## Si(100)-(2×1) with 0.5 ML OH and 0.5 ML H (one of each on every dimer, OH all on one side of the row), band of the bend of OH bonded to Si (mixed with the Si-O stretch of OH bonded to Si; motion of the slab's own bonds; 4 modes per cell), 1.2 nm² surface cell
rev-vdW-DF2 results
harmonic wavenumber (intensity-weighted mean): 897 cm-1

## tetragonal SrTiO3 in I4/mcm, Rh on Ti's site, charge +1, spin 1, about C1 symmetry, nucleus: O with 1 Ti at 1.93 Å, 1 Rh at 1.99 Å and 2 Sr at 2.67 to 2.70 Å, 1.99 Å from the atom with the most spin
r2SCAN on HSE06 geometries results
remark: some of the distortion may be the host's own; in a test radical the isotropic part was over 25% off the all-electron value
isotropic ¹⁷O hyperfine coupling a: -1.21 MHz
axial ¹⁷O hyperfine coupling b (A∥ = a + 2b): -2.71 MHz

## an extra La atom in amorphous TaC, relaxed from the largest voids, mean over sites
r²SCAN results
remark: this method missed its lab check; a learned potential made the glass; an estimate, as the glass settled further at some sites; some hops end in hardly any well; the glass settled further at some sites; other atoms move most in some hops; some hops don't start from their lowest state; single hops understate the barrier to diffusion
solution energy at the easiest hop's saddle (against bulk La): 2.14 eV

## Al at the Σ5 (310)[001] symmetric tilt grain boundary in bcc W, most stable interstitial site, one solute atom per 0.79 nm²
r²SCAN results
remark: this method missed its lab check
segregation energy from a substitutional site in bulk W (negative if bound): 0.84 eV